First-principles data

Boltzmann equation in PET-MAD, on a structure that the potential relaxed and DFT didn't gives monoclinic Cd₂Ge₂AsP₃ [C2, No. 5] (temperature: 300) a coherence fraction κC/κL at 300 K (MLIP, BTE) of 0.54 %, a τ_4ph⁻¹/τ_tot⁻¹ for heat-carrying phonons at T = 300 K (machine-learned potential, Boltzmann equation) of 12.2 %, a phonon mean free path at 50% cumulative lattice thermal conductivity at 300 K (BTE, machine-learning potential) of 244.1 nm, a 300 K lattice thermal conductivity (LTC) along a from the Peierls–Boltzmann equation using a machine-learned potential of 9.75 W m⁻¹ K⁻¹, a lattice thermal conductivity along the b axis at 300 K from the Boltzmann transport equation with a machine-learning potential of 9.48 W m⁻¹ K⁻¹ and a lattice thermal conductivity along the c axis at 300 K (BTE, MLIP) of 10.15 W m⁻¹ K⁻¹.
r2SCAN+U gives monoclinic Ti₂VO₄ [C2/m, No. 12] (temperature: 300) a relative weight of four-phonon processes in the scattering of heat-conducting phonons at 300 K (r2SCAN+U Boltzmann transport) of 2.9 % and a phonon mean free path at 50% cumulative lattice thermal conductivity at 300 K (BTE, r2SCAN+U) of 42.2 nm.